First-principles data

compound & case & functional & remark & TS O···Si distance (bond cleavage) [angstrom] & magnitude of the TS imaginary frequency with the slab atoms held fixed [cm⁻¹] & total net Bader charge of the adsorbed species in the TS geometry [e] & ZPE correction to the forward barrier [eV] \\
\hline
the reaction SiI2OCH(CH2N(CH3)2)(CH3)* → dmap* + SiI2* on Ni/Si-terminated NiSi(010) (axes b < a < c) & dmap: 1-dimethylamino-2-propoxide & rev-vdW-DF2 & the surface itself rearranges & 2.92 & 27 & -0.78 & 0.00 \\